First-principles data

Task: estimate the DFT-HSE06 result for ZnGa2P4H4 (I-4).
Answer: calculated band gap 3.0 eV